Computed values

- Lu2O3 (110) (Ia-3)/GaAs (110) (F-43m) heterojunction: r²SCAN+rVV10 with HSE06 band edges valence band step from the substrate to the film -1.99 eV, conduction band step from the substrate to the film 2.42 eV; vs measured: the interface of GaAs with Lu2O3: conduction band offset = 2.1 eV (Lu2O3's edge is the higher, film, oxide grown by ALD, internal photoemission)
- Fd-3m HfW2(100) on P63mc BeO(10-10), fit 3: r²SCAN+rVV10 with HSE06 band edges (remark: this method failed a lab check: a barrier's change between two metals on one substrate) φ_Bn 4.46 eV, φ_Bp 5.13 eV
- PrN (100) (Fm-3m)/Ge (100) (Fd-3m) heterojunction: r²SCAN+rVV10 with HSE06 band edges (remark: 4f levels left out) valence band step from the substrate to the film -0.274 eV, conduction band step from the substrate to the film -0.527 eV
- Si1−xGex (x = 0.4375)/Si1−xGex (x = 0.5) heterostructure grown on Si(001): HSE06 with spin–orbit coupling conduction band step from the first layer to the second layer 0.0301 eV, valence band step from the second layer to the first layer -0.0658 eV, computed bandgap of the first layer 0.816 eV, computed bandgap of the second layer 0.781 eV
- Be/AlAs (001) Schottky junction: r²SCAN with HSE06 band edges (remark: this method failed a lab check: a barrier's change between two contacts on one III–V crystal; this method failed a lab check: a barrier's change between two nitrides or other such compounds on Si or Ge) φ_Bn 0.704 eV, φ_Bp 1.29 eV
- F-43m ZnS(110) on P42/mnm TiO2(100): r²SCAN+rVV10 with HSE06 band edges valence band step from the substrate to the film 1.81 eV, conduction band step from the substrate to the film 1.84 eV
- YGe3 (010) (Cmcm) on top of ZrIr3 (100) (Pm-3m): r²SCAN+rVV10 ideal work of separation 5.76 J/m^2, shortest interatomic distance across the interface 2.54 Å, CPD -0.121 eV
- ZrSi2 (001) (Cmcm) on top of GeO2 (10-10) (P3_121): r²SCAN+rVV10 shortest interatomic distance across the interface 1.68 Å, interface dipole (ID) -0.318 eV
- Ta (100) (Im-3m) contact on ZnCO3 (10-14) (R-3c): r²SCAN+rVV10 with HSE06 band edges (remark: this method failed a lab check: a barrier's change between two metals on one substrate) φ_Bn 2.26 eV, φ_Bp 3.58 eV
- monolayer SnO contacted by PdBi2: r²SCAN+rVV10 with HSE06 band edges (remark: this method failed a lab check: a barrier's change between two contacts, against spectra) φ_Bn 1.50 eV, φ_Bp 2.49 eV
- antimonene/GaSe van der Waals heterostructure: r²SCAN+rVV10 with HSE06 band edges (remark: this method failed a lab check: barrier for holes) valence band step from the top layer to the bottom layer -1.48 eV
- MnPd (001) (P4/mmm) on top of Sb2Se3 (101) (Pnma), coincidence cell 2: r²SCAN+rVV10 (remark: this method failed a lab check: work of separation) ideal work of separation 1.76 J/m^2
- CaCN2 (11-20) (R-3m)/YScO3 (001) (Pnma) heterojunction: r²SCAN+rVV10 with HSE06 band edges valence band step from the substrate to the film 0.490 eV, conduction band step from the substrate to the film -0.959 eV
- bilayer AlGeTe3: r²SCAN+rVV10 normal stiffness 39.3 GPa/nm, interlayer shear stiffness 9.03 GPa/nm, vdW gap between facing atomic planes 3.64 Å
- RuSi (100) (P2_13)/AgInO2 (01-12) (R-3m) heterojunction: r²SCAN+rVV10 with HSE06 band edges valence band step from the substrate to the film 1.36 eV, conduction band step from the substrate to the film 0.442 eV
- Pm-3m LaPd3(110) on Pnnm CrB4(001): r²SCAN+rVV10 ideal work of separation 3.35 J/m^2, shortest interatomic distance across the interface 2.12 Å, CPD -0.673 eV
- TiRe (110) (Pm-3m) on top of Cu3Sn (021) (Pmmn): r²SCAN+rVV10 ideal work of separation 3.38 J/m^2, shortest interatomic distance across the interface 2.54 Å, CPD 0.271 eV
- Sb (0001) on a LiF (001) substrate: r²SCAN+rVV10 interlayer distance at the interface 3.57 Å
- NaCl (100) (Fm-3m) on top of SrZrO3 (001) (Pnma), coincidence cell 3: r²SCAN+rVV10 ideal work of separation 0.526 J/m^2, shortest interatomic distance across the interface 2.24 Å, interface dipole (ID) -1.21 eV
- TaB2 (0001) (P6/mmm) on top of ZrNi3 (0001) (P6_3/mmc): r²SCAN+rVV10 ideal work of separation 4.91 J/m^2, shortest interatomic distance across the interface 2.42 Å, CPD 0.220 eV
- TaNi3 (100) (Pmmn) on top of AlWO4 (20-1) (C2/m): r²SCAN+rVV10 shortest interatomic distance across the interface 1.90 Å, interface dipole (ID) -0.0894 eV
- β-(AlxIn1−x)2O3 (x = 0.75)/β-Al0.25In0.5Ga1.25O3 heterostructure grown on β-Ga2O3(010): a dielectric-dependent hybrid with spin–orbit coupling (remark: this method failed a lab check: barrier for holes) valence band step from the second layer to the first layer -0.382 eV
- strontium copper oxide SrCu2O2 (I4_1/amd), (100) facet: r2SCAN meta-GGA ionization potential 3.79 eV
- PtSi on GaAs(110): r²SCAN with HSE06 band edges (remark: this method failed a lab check: a barrier's change between two contacts on one III–V crystal; this method failed a lab check: a barrier's change between two nitrides or other such compounds on Si or Ge) φ_Bn 0.652 eV, φ_Bp 0.574 eV
- GaP (110) (F-43m) on top of Sr2Ta2O7 (010) (Cmcm): r²SCAN+rVV10 ideal work of separation 0.920 J/m^2, shortest interatomic distance across the interface 2.06 Å, interface dipole (ID) 1.55 eV
- Ga/AlAs (001) Schottky junction: r2SCAN meta-GGA energy per unit interface area 0.665 J/m^2
- Fd-3m Ge(111) on Fm-3m SrF2(111): r²SCAN+rVV10 ideal work of separation 0.359 J/m^2, shortest interatomic distance across the interface 3.38 Å, interface dipole (ID) 0.0850 eV
- Fm-3m LaTe(100) on Fm-3m Cu(100): r²SCAN+rVV10 ideal work of separation 1.64 J/m^2, shortest interatomic distance across the interface 2.68 Å, CPD -1.70 eV
- Fm-3m LaTe(100) on P6/mmm AlB2(10-12): r²SCAN+rVV10 ideal work of separation 1.74 J/m^2, shortest interatomic distance across the interface 2.53 Å, CPD -2.17 eV
- P4/nmm SnO(001) on Amm2 BaTiO3(010): r²SCAN+rVV10 ideal work of separation 0.371 J/m^2, shortest interatomic distance across the interface 3.25 Å, interface dipole (ID) 0.239 eV
- bilayer TiNbSe4: r²SCAN+rVV10 normal stiffness 68.3 GPa/nm, interlayer shear stiffness 23.7 GPa/nm, vdW gap between facing atomic planes 3.00 Å
- CdS (110) (F-43m) on top of CdSnAs2 (100) (I-42d), coincidence cell 2: r²SCAN+rVV10 ideal work of separation 0.498 J/m^2, shortest interatomic distance across the interface 2.49 Å, interface dipole (ID) 0.689 eV